Calculated properties

K₂IrCl₅·H₂O (No. 62) by DFT (r2SCAN) -> mean K Bader volume 21.6 Å^3, mean Ir Bader volume 14.7 Å^3, mean O Bader volume 15.8 Å^3, mean H Bader volume 2.1 Å^3, mean Cl Bader volume 31.1 Å^3
RbPbVBr₆ (No. 5) by r2SCAN with spin–orbit coupling -> vanadium orbital moment m_orb for the [1 0 −0.06] spin direction -0.037 μ_B, V orbital moment for magnetization along the b axis -0.038 μ_B
V (No. 51) by DFT (r2SCAN) (remark: elastically unstable) -> 44 component of the elastic stiffness tensor in Voigt notation 52.9 GPa, 55 component of the elastic stiffness tensor in Voigt notation -42.2 GPa, 66 component of the elastic stiffness tensor in Voigt notation 46.8 GPa
LuP₃O₉ (No. 9) by r2SCAN shifted to the HSE06 gap -> b-axis refractive index at 589 nm 1.57, refractive index at 589 nm for light polarized nearly perpendicular to the ab plane 1.57, refractive index at 589 nm in a direction 7° from the a axis 1.58
Sc2RuRh (P4/mmm) by DFT (r2SCAN) -> worst-axis ρ_0λ 10.2 ×10⁻¹⁶ Ω m²
HfPd₆Au₅ (No. 65) by DFT (r2SCAN) -> calculated E_gap with SO coupling 0.00 eV
Hf₂Nb₂C₃ (No. 12) by DFT (r2SCAN) (remark: metallic, and in good metals electrons carry most of the heat) -> Wiedemann–Franz electronic thermal conductivity at 300 K 35 W/m-K, K/G 1.49, longitudinal sound velocity 6.35 km/s, transverse elastic wave velocity v_t 3.78 km/s, average sound speed v_avg 4.18 km/s, Θ_D 524 K, minimum lattice thermal conductivity κ_min 1.4 W/m-K
KCuOsCl₆ (No. 5) by r2SCAN+rVV10 -> hole effective density of states (Nv) at 300 K 3.2e+20 per cm³, energy offset ΔE to the next same-spin valence band 0.12 eV, energy separation between the spin-up and spin-down valence-band maxima 0.35 eV